| Compound | System | Theory | Remark | Result |
|---|---|---|---|---|
| H at the Σ5 (001) twist grain boundary in bcc Mo | interstitial, 2.01 solute atoms per nm² | PBEsol + Landauer transport | the same calculation in r2SCAN missed its lab check on pure metals' clean boundaries; may not be converged | increase in resistance-area product over the clean boundary 0.080 fΩ m²; ASR (area-specific resistance) 1.15 fΩ m²; electron reflection coefficient R (mean) 59.4 %; G/A (Landauer) 0.5168 ×10¹⁵ S/m² |
| Ti substituting for Ni at the Σ3 (112)[1-10] symmetric tilt grain boundary in CsCl-type NiAl | 1.24 solute atoms per nm² | PBEsol + Landauer transport | the same calculation in r2SCAN missed its lab check on pure metals' clean boundaries; may not be converged | increase in resistance-area product over the clean boundary 0.338 fΩ m²; ASR (area-specific resistance) 0.619 fΩ m²; electron reflection coefficient R (mean) 39.4 %; G/A (Landauer) 0.6364 ×10¹⁵ S/m² |
| hcp Ru (10-11)[1-210] symmetrical tilt grain boundary containing Ag | taking the place of ruthenium atoms, 7.6 solute atoms per square nanometre | PBEsol + Landauer transport | the same calculation in r2SCAN missed its lab check on pure metals' clean boundaries; may not be converged | increase in resistance-area product over the clean boundary 0.383 fΩ m²; ASR (area-specific resistance) 0.666 fΩ m²; electron reflection coefficient R (mean) 51.9 %; G/A (Landauer) 0.7787 ×10¹⁵ S/m² |
| Si at the Σ3 (112)[1-10] symmetric tilt grain boundary in fcc Cu | substituting for Cu, 1.6 solute atoms per nm² | r²SCAN + Landauer transport | this method missed its lab check on pure metals' clean boundaries; may not be converged | increase in resistance-area product over the clean boundary 0.086 fΩ m²; ASR (area-specific resistance) 0.191 fΩ m²; electron reflection coefficient R (mean) 17.7 %; G/A (Landauer) 0.9273 ×10¹⁵ S/m² |
| F at the Σ9 symmetric tilt GB in fcc Rh with boundary plane (221) and tilt axis [1-10] | taking the place of rhodium atoms, 4.62 solute atoms per square nanometre | LAK + Landauer transport | the same calculation in r2SCAN missed its lab check on pure metals' clean boundaries; the solute changed the boundary's structure; may not be converged | increase in resistance-area product over the clean boundary 0.181 fΩ m²; ASR (area-specific resistance) 0.577 fΩ m²; electron reflection coefficient R (mean) 56.8 %; G/A (Landauer) 0.9841 ×10¹⁵ S/m² |
| Ta at the Σ11 (113)[1-10] symmetric tilt grain boundary in fcc Ir | substituting for Ir, 1.17 solute atoms per nm² | r²SCAN + Landauer transport | this method missed its lab check on pure metals' clean boundaries; may not be converged | increase in resistance-area product over the clean boundary 0.074 fΩ m²; ASR (area-specific resistance) 0.359 fΩ m²; electron reflection coefficient R (mean) 42.2 %; G/A (Landauer) 1.177 ×10¹⁵ S/m² |
| Mg on the Al site at the Σ3 (112)[1-10] symmetric tilt grain boundary of CsCl-type RuAl | areal solute density 4.59 atoms/nm² | r²SCAN + Landauer transport | this method missed its lab check on pure metals' clean boundaries; may not be converged | increase in resistance-area product over the clean boundary 0.106 fΩ m²; ASR (area-specific resistance) 0.761 fΩ m²; electron reflection coefficient R (mean) 51.0 %; G/A (Landauer) 0.6700 ×10¹⁵ S/m² |
| interstitial O solute at the asymmetric Σ17 grain boundary in fluorite-phase CoSi2 with boundary planes (1 -5 5) and (-7 -1 1) and misorientation angle 61.9° | number 1 of 77 candidate sites, most stable first, ranked by a machine-learned force field, solute areal density 0.99 nm⁻² | LAK + Landauer transport | the same calculation in r2SCAN missed its lab check on pure metals' clean boundaries; may depend on the cell's size; may not be converged | increase in resistance-area product over the clean boundary 0.1 fΩ m²; ASR (area-specific resistance) 3.19 fΩ m²; R̄ (incident from (1 -5 5) grain) 71.8 %; R̄ (incident from (-7 -1 1) grain) 71.4 %; G/A (Landauer) 0.2242 ×10¹⁵ S/m² |